e + TiF(NH2) → F + Ti(NH2)+ + 2e (dissociative ionization, gas phase) was studied in PBE0-D3(BJ)//ωB97X-D3(BJ) (remark: not checked against measurements), where its thermochemical threshold energy at 0 K equals 12.63 eV.
Within rev-vdW-DF2, CH3CH2CH2 adsorbed on Hf/N-terminated HfN(100) (remark: the program warned about an electronic state) is found to have a shortest bond from adsorbate C to surface Hf of 2.31 Å, a shortest bond from adsorbate H to surface Hf of 2.33 Å and a longest C-C bond length within the adsorbate of 1.54 Å.
Within HISS, N on O's site in amorphous In-Ga-Zn oxide (In:Ga:Zn = 5:1:3) (at an O site originally bonded to Zn at 2.06 Å, In at 2.09 Å, In at 2.12 Å, In at 2.46 Å) (remark: a learned potential made the glass; not checked against measurements, and a related check on crystals missed; a single hole may be bound too weakly; one site in one model) is found to have a transition level below conduction band (+1/0) of 1.16 eV, a transition level below conduction band (0/-1) of 0.61 eV, a transition level above valence band (+1/0) of 1.78 eV and a transition level above valence band (0/-1) of 2.34 eV.
the elementary step CHNHCHC* + * → CCHNHC* + H* on Ni(111) was studied in rev-vdW-DF2, where its C-H distance in the transition state (breaking bond) equals 1.50 Å, its magnitude of the transition state's imaginary frequency (rigid slab) equals 892 cm-1, its net Bader charge on the adsorbate in the transition state equals -0.70 e and its zero-point correction to the forward barrier equals -0.19 eV.
Within GGA-PBEsol, the perovskite phase of CaTiO3 (Pnma, cell relaxed at zero pressure, pseudocubic frame with a ≤ b ≤ c) (remark: the same calculation in r2SCAN+rVV10 missed its lab check; the soft mode is very sensitive to the pseudopotentials; its symmetry isn't settled) is found to have a soft-mode frequency along a of 55 cm-1, a soft-mode frequency along b of 8 cm-1, a soft-mode frequency along c of 8 cm-1, a soft-mode share of the ionic permittivity along a of 0.71, a soft-mode share of the ionic permittivity along b of 0.98 and a soft-mode share of the ionic permittivity along c of 0.98.
cleavage of the BCl(NH3)–Cl bond in gas-phase BCl2(NH3) was studied in CCSD(T)//ωB97X-D3(BJ) (remark: not checked against measurements), where its bond dissociation energy at 0 K equals 4.21 eV.
Within r²SCAN, t-phase Hf0.5Zr0.5O2 (space group P42/nmc) with 12.5 cation% In and 12.5 cation% Nb (fully relaxed, single Hf12Zr12In4Nb4O64 SQS) (remark: the same calculation in r2SCAN+rVV10 missed its lab check; the tetragonal cell is distorted, and is tetragonal only on average; the cell is held, and may deform if free; linear only in small fields; functionals disagree widely) is found to have a mean static permittivity (at fixed strain) of 63.9, a lowest principal static permittivity (at fixed strain) of 18.5, a middle principal static permittivity (at fixed strain) of 70.1 and a highest principal static permittivity (at fixed strain) of 103.1.
Within CCSD(T) with measured sublimation enthalpies, the reaction Ru(tmm)(CO)3(g) + CH3OH(g) → Ru(s) + CH3C(CH2)CH3(g) + HCHO(g) + 3 CO(g) (tmm: trimethylenemethane) is found to have a reaction enthalpy at 298 K of 1.39 eV.
Within CCSD(T) with measured sublimation enthalpies, the reaction 1/2 [RhCl(PF3)2]2(g) + 1/6 B2H6(g) → Rh(s) + 1/3 BCl3(g) + 2 PF3(g) + 1/2 H2(g) is found to have a reaction enthalpy at 298 K of 0.45 eV.
Within r2SCAN ΔSCF on r2SCAN+rVV10 geometries, a surface Ti atom (bonded to H and 8 Si, and to C and Co of the adsorbate; level with the adsorbate-free surface's top heavy atom) beside intact adsorbed CoCp2 on clean C54 TiSi2(001) surface (surface coverage 0.64 nm⁻²) (remark: its lab check passed, but had no case like this; the thin slab distorts; the surface is metastable, as it has a lower form; partly dissociated, with a bond stretched by over 18%) is found to have a core-level Ti 2p3/2 binding-energy shift (relative to the substrate's own line) of 0.55 eV, an initial-state part of the Ti 2p3/2 shift (relative to the substrate's own line) of 0.82 eV and a final-state (screening) part of the Ti 2p3/2 shift (relative to the substrate's own line) of -0.27 eV.
the gas-phase reaction TiCl3(StBu) → TiCl3 + StBu was studied in a collision-limit estimate on r2SCAN-D4//PBE0-D3(BJ) (remark: not checked against measurements), where its log10 of an upper bound on the high-pressure rate constant in s⁻¹ (200 °C) equals -12.6, its log10 of an upper bound on the high-pressure rate constant in s⁻¹ (300 °C) equals -7.1 and its log10 of an upper bound on the high-pressure rate constant in s⁻¹ (400 °C) equals -3.2.
Within LC-ωPBE-D3(BJ)/SMD//B3LYP-D4, the oxidation of the Ge–Si bond in the SiGe cluster model GeH2(SiH3)-SiH3 by HOCl in aqueous solution (oxidation by a one-step mechanism, 1 mol dm⁻³ etchant, 3 explicit water molecules added) (remark: this method missed its lab check; the change with temperature is unreliable; ωB97M-V's barriers for Ge and SiGe are far above those from measured etch rates) is found to have a log10 of the Eyring rate per bond in s⁻¹ (80 °C, 1 mol/L of etchant) of -6.1.
AlClI2 adsorbed on Al/Co-terminated CoAl(110) was studied in RPBE//rev-vdW-DF2 (remark: the same calculation in rev-vdW-DF2 missed its lab check; an adsorbate has partly split; some starts fell apart, so it may be short-lived), where its adsorption energy (negative if bound) equals -2.12 eV and its formation energy (against Al(s), HCl(g), HI(g) and H2(g)) equals -4.86 eV.
the gas-phase reaction MoCpH(CO)3 → MoCpH(CO)2 + CO was studied in ωB97M-V//PBE0-D3(BJ) (remark: this method missed its lab check; a ground state's spin is unsure), where its bond dissociation enthalpy at 298 K equals 200.6 kJ/mol, its Gibbs energy of reaction at 298 K and 1 bar equals 156 kJ/mol, its Gibbs energy of reaction at 500 K and 1 bar equals 125 kJ/mol and its Gibbs energy of reaction at 700 K and 1 bar equals 95 kJ/mol.
O vacancy in the vicinity of the a-InGaZnO4/a-SiO2 interface (distance to interface 2 = 5.6 Å, in a-SiO2, Si coordination number 2) was studied in r²SCAN (remark: one site in one model; not converged with the cell's size; the same calculation in HSE06 missed its lab check), where its effective correlation energy U (charge +1) equals -2.89 eV.
Within ωB97M-V//ωB97X-D3(BJ), gaseous BiOCl (name: chlorooxobismuth) is found to have a Bi 6p share of the extra electron's orbital in the relaxed anion of 71 %, a O 2p share of the extra electron's orbital in the relaxed anion of 22 % and a root-mean-square radius of the extra electron's orbital in the relaxed anion of 2.0 Å.